{"formula": "hexagonal SiO2", "sg": "No. 180", "xc": "BKS (force field)", "energy relative to the Pccn structure [meV/atom]": -17.52}